formula	symmetry	method	mean density of states in a window of roughly ±0.2 eV centred on EF [states/eV per atom]
NbSnS4	C2/m	PBE+D3(BJ)	0.413